compound & symmetry & method & result \\
\hline
Cu$_2$InAlTe$_2$Se$_2$ & P1 & HISS & volume 25.8 Å³ per atom \\
ordered InP$_{0.4}$Sb$_{0.6}$ & I$\bar{4}$m2 & PET-OMat-S+D3(BJ) (machine-learned potential) & modulus of rigidity (Hill average) 22.92 GPa; Hill Young's modulus E$_H$ 59.48 GPa; elastic constant C$_{11}$ 87.47 GPa; elastic constant C$_{12}$ 22.13 GPa; elastic constant C$_{13}$ 38.29 GPa; elastic constant C$_{33}$ 67.87 GPa \\